We ran rVV10 on a neutral Pb-on-Br antisite defect (PbBr) (site 2 of 3) in lead tin bromide (Pb₂SnBr₆) in R-3m, No. 166 (supercell of 36 atoms) and found that its computed widest band gap in the vicinity of the Fermi level is 1.016 eV and its computed HOMO-LUMO energy gap ΔEHL is 0.034 eV.
When neutral interstitial N (Nᵢ) in CrMoCN in P-3m1, No. 164 (32-atom simulation cell, with respect to the elemental phases) is calculated with LAK (remark: doubtful: it includes the strain energy of another functional's geometry), the formation energy is 4.15 eV.
When PdNi5 in P-3m1 is calculated with r2SCAN, the formation energy is 0.07 eV/atom.
We ran HISS on a sheet of ZrS2I2 in P-1 (3 layers) and found that its computed direct band gap is 2.576 eV.
When HfZrTa2Se8 in Cm is calculated with rVV10, the density of electronic states g(E) within roughly 0.4 eV on either side of the Fermi level is 0.429 states/eV per atom.
We ran PET-OMAD-S (machine-learned potential) on the (10-11) facet of hafnium nitride (Hf₅N₄) in R-3m, No. 166 (d_slab = 8.2 Å) (remark: doubtful: the cells may differ in a second way, such as a distortion that only some of them made, so their differences needn't come from the stated change) and found that its γ_surf is 2.30 J m⁻².
We ran HSE06 on zinc chromium aluminum oxide (Zn₂CrAl₃O₈) in R-3m, No. 166 and found that its lattice parameter a is 5.729 Å and its cell length c is 14.25 Å.
We ran r2SCAN on a Te dopant on an In site (Te_In) (site 1 of 2) in monoclinic InVO₄ in C2/m, No. 12 (Te doping level: 12.5%) and found that its total magnetization of the cell is 1 μ_B and its highest spin magnetic moment among all atomic sites is 0.140 μ_B.
When a (100)-oriented rutile VO₂ surface (d_slab = 4.5 Å) is calculated with PBEsol+U, the work function Φ is 5.75 eV. In the lab, VO2 (P21/c) shows a work function of 4.81 eV.
When neutral interstitial O (Oᵢ) in Ba₆Os₂N₆O in R-3, No. 148 (supercell of 30 atoms) is calculated with MVS (remark: doubtful), the density of electronic states g(E) within roughly 0.4 eV on either side of the Fermi level is 0.359 states/eV per atom, the degree of spin polarisation around EF is 7.74 %, the total magnetization of the cell is 1.289 μ_B and the highest spin magnetic moment among all atomic sites is 0.730 μ_B.
When strontium calcium selenide (SrCa₅Se₆) in C2/m, No. 12 is calculated with TM (remark: doubtful: it includes the strain energy of another functional's geometry), the formation energy is -2.10 eV/atom.
We ran LDA on a N dopant on a Se site (NSe) (site 2 of 4) in Zn₂SSe in Pm, No. 6 (substituted fraction x = 1/8) (remark: doubtful: it includes the strain energy of another functional's geometry) and found that its energy of substitution is 2.29 eV.
We ran HSE06 on silver at the beryllium position in BeHgS₂ in No. 122 (1/8 substitution) (remark: doubtful: differences from other cells or methods may come from unequal k-meshes, smearings or other settings) and found that its computed widest band gap in the vicinity of the Fermi level is 1.634 eV, its total magnetization of the cell is 1 μ_B and its highest spin magnetic moment among all atomic sites is 0.157 μ_B.
We ran HLE16 on a (100)-oriented In₅P₄As surface in I-4, No. 82 (d_slab = 4.7 Å) and found that its work function Φ is 5.09 eV.
When a neutral Au-on-Sb antisite defect (AuSb) in barium gold antimonide (BaAuSb) in P6₃/mmc, No. 194 (supercell of 24 atoms) is calculated with PBEsol, the computed HOMO-LUMO energy gap ΔEHL is 0.000 eV.
We ran r2SCAN+SOC on the (110) surface of Mg3Sc4Hf in P4/mmm (9.1 Å film) (remark: doubtful: it includes the strain energy of another functional's geometry) and found that its γ_surf is 1.22 J m⁻².